Computed values

crystal	space group	theory	theoretical band gap E_g [eV]
Al2AsCuSe2	#119	HSE06	1.83
Cd3SiO5	P4/nmm	HSE06	2.54